Computed values

Compound & Space group & Case & Functional & Lattice strain perpendicular to the (0001) planes [%] \\
\hline
Ga4AlP2As3 & R3m & +0.5% biaxial strain in the (0001) plane & DFT (LDA) & -0.245 \\
ordered In₀.₇₅Ga₀.₂₅N & No. 156 & -1% isotropic strain within the (0001) plane & DFT-PBEsol & 0.689 \\
wurtzite GaN & P63mc & -2% biaxial strain in the (0001) plane & DFT-PBEsol & 0.971 \\
ordered MoS₀.₂₅Se₁.₇₅ & No. 156 & +1% isotropic strain within the (0001) plane & PBE+D3(BJ) & -0.388 \\